Computed values

Calculations on one Ar atom in amorphous Nb2O5 (at one cell's lowest site, centred 2.73 Å from the nearest atom of the undisturbed glass, closest contact Ar to O 2.88 Å, at rest) with r2SCAN+rVV10 (remark: a learned potential made the glass) yield a highest harmonic vibrational wavenumber of the guest in the rigid glass of 160 cm^-1, a 2nd highest harmonic normal-mode frequency of the gas species with the glass network fixed of 140 cm^-1 and a 3rd highest guest harmonic frequency in the frozen-host approximation of 90 cm^-1.
Calculations on the reaction H(g) + CH3* → CH2* + H2(g) (abstraction by a radical) at a surface C atom on otherwise H-covered diamond(111) (a neighbouring C bears H, 0.88 nm² cell) with rev-vdW-DF2//r2SCAN+rVV10 (remark: not checked against measurements) yield an adsorption energy of the reactant before it reacts (negative values mean binding) of -0.13 eV, a net reaction energy including product desorption, from separated reactants to separated products of -0.34 eV, an E(adsorbed products) − E(separated reactants), before desorption of -0.39 eV and a desorption energy of the gas-phase product of 0.05 eV.
Calculations on the 180° domain wall on (010) in polar orthorhombic (Pca21) Hf0.875Ti0.125O2 (with the tetragonal pattern reversed and the polar layers in register, which is locally Pbca, one random arrangement of 168 sites) with r2SCAN on r2SCAN+rVV10 geometries (remark: not checked against measurements) yield a DW energy of -9 mJ/m² and a mean barrier for the wall to move one step, held flat (with oxygen crossing the cation plane) of 230 mJ/m².
With r2SCAN meta-GGA, we obtain for Ga-site Sb in monoclinic Ga2O3 (charge 0, on the Ga site with 6 O at 1.94 to 2.07 Å, atom: Sb with 6 O at 2.12 to 2.37 Å, part of the defect) a ground-state Bader charge of Sb of 2.07 e.
Calculations on an O atom (bonded to H and O, and to Hf of the surface; donating an H bond to O) of intact adsorbed H2O2 on hydroxylated monoclinic HfO2(-111), with 2.3 terminal OH and 2.3 bridging OH per nm² (coverage 0.76 per nm²) with r2SCAN on r2SCAN+rVV10 geometries (remark: less sure, as electrons probably drifted into a level that the hole pulls down) yield an O Bader charge (core-hole state, incl. hole charge) of -0.44 e and an extra electrons in the adsorbate's Bader volumes with the core hole relative to the ground state (overestimate of charge transfer) of 0.28.
With DFT-LDA, we obtain for the polar Pca2₁ phase of HfO2 with 3.12 cat.% Sr and compensating vacancies on 1.56% of O sites ((001) film at -2% biaxial strain, one quasi-random Hf31SrO63 cell, single domain, axis 1 the long one and 3 along the polarization as counted from fluorite) (remark: not checked against measurements) an elastic stiffness coefficient c44 (Voigt notation) of 96 GPa, an elastic stiffness coefficient c55 (Voigt notation) of 102 GPa and an elastic stiffness coefficient c66 (Voigt notation) of 143 GPa.
With B2GP-PLYP-D3(BJ)//ωB97X-D3(BJ), we obtain for the gas-phase dissociative ionization e⁻ + MoCp2Cl → MoCp2 + Cl⁺ + 2 e⁻ (remark: not checked against measurements) a thermodynamic threshold energy at 0 K of 16.52 eV.
Calculations on AlH2–N(CH3)3 bond cleavage in adsorbed AlH2(N(CH3)3), leaving AlH2* and N(CH3)3*, on the Al/Ni-terminated (110) surface of NiAl with optB88-vdW//rev-vdW-DF2 (remark: the same calculation in rev-vdW-DF2 missed its lab check) yield a barrier height from the adsorbed reactant to the transition state of 0.69 eV.
With r2SCAN on r2SCAN+rVV10 geometries, we obtain for a surface F atom (bonded to 3 In; 1.2 Å below the surface's top heavy atom; one of 4 alike) of fluorinated bixbyite In2O3(111) surface (10.1 F/nm²) (remark: one of several forms of this termination) a ground-state Bader charge of F of -0.76 e, a F Bader charge (core-hole state, incl. hole charge) of -0.04 e and a difference between the highest and lowest initial-state F 1s shifts of like atoms of 0.21 eV.
With rev-vdW-DF2, we obtain for the dissociation of adsorbed HCHO into adsorbed CH2 and O on the Al/Rh-terminated RhAl(110) surface (remark: this method missed its lab check) a barrier height from the adsorbed reactant to the transition state of 0.51 eV and a transition-state energy referenced to the vapour-phase reactant of -0.72 eV.
With HSE06 on r2SCAN geometries, we obtain for β-Ga2O3:La (C2/m) with [La] = 3.2×10²¹ cm⁻³ (8.33% of the Ga sites) (periodic array of neutral dopants, site beside 6 O, at the undoped r2SCAN lattice, no spin-orbit coupling) (remark: not checked against measurements) a number of free carriers per dopant atom in the host bands of 0.00 and a calculated intrinsic band gap of the host material of 4.151 eV.
Calculations on O-site N paired with Al-site Ga in alpha-Al2O3 [R-3c] (charge -1, atom: Al with 1 N at 1.82 Å and 5 O at 1.87 to 2.02 Å, 1.8 Å from the defect) with PBEsol ΔSCF on r2SCAN geometries (remark: such values missed their lab check, which had only other elements) yield an Al 2p core-electron binding energy shift (ΔCEBE) relative to the pristine lattice of -1.07 eV.
Calculations on gaseous Zn(CH2SiMe3)Cl (name: chloro(trimethylsilylmethyl)zinc) with B2GP-PLYP-D3(BJ)//ωB97X-D3(BJ) yield a vertical IP of 9.88 eV.
With r2SCAN meta-GGA, we obtain for an O atom (bonded to 1 In and 3 Zn; 3.67 Å from the defect) at interstitial H (charge -1; as a hydroxyl; nearest metals In at 2.4 Å, Zn at 2.5 Å, Zn at 2.6 Å, Zn at 2.8 Å and Zn at 2.9 Å) in amorphous In-Zn oxide (In:Zn = 1:3) (remark: such values missed their lab check; a learned potential made the glass; it may ionize in a larger cell; metals trap two of the electrons, and in HSE06 such forms are almost never as stable as charge +1; includes a lasting rearrangement of the glass) an oxygen-17 quadrupolar coupling C_Q of 2.74 MHz and an asymmetry parameter of the nuclear quadrupole interaction of 0.79.
Calculations on the surface reaction Ta(CH3)3Cl2_ads + H_ads → Ta(CH3)3Cl_ads + HCl_ads on Al-terminated Al3Ta(110) with harmonic transition-state theory on RPBE//rev-vdW-DF2 (remark: an adsorbed state has a lower form, perhaps behind a barrier; only an estimate, as no saddle converged) yield a log10 of the site-normalized forward rate constant in s⁻¹ at unit coverages, 200 °C of 0.5, a log10 of the site-normalized forward rate constant in s⁻¹ at unit coverages, 300 °C of 2.4 and a log10 of the site-normalized forward rate constant in s⁻¹ at unit coverages, 400 °C of 3.8.
Calculations on the transition state for diffusion of C into the Si-terminated C54-TiSi2(111) surface (axes a < b < c, 1.5 C atoms/nm², between its most stable site on the surface and that up to 2.15 Å deep) with rev-vdW-DF2 (remark: the clean surface is partly reconstructed) yield a maximum host-atom displacement Δr_max of 0.92 Å and a host-lattice strain energy of 1.77 eV.